crystal & symmetry & method & ⟨μ_spin(Mn)⟩ apportioned from the total spin moment [Bohr magnetons] \\
\hline
Fe3MnO5 & #63 & r2SCAN & 4.59 \\